DFT results

At the HSE06 level, Y substituting for Sc (5-fold site) in Sc8Ru2Al (space group Cm) (1 in 24) shows a substitution energy of 0.19 eV.
According to HSEsol, Be$_{2}$MgSe$_{3}$ (010) (space group Cc, monoclinic) (slab thickness = 17.3 Å) has a calculated E$_{g}$ (direct) of 3.610 eV.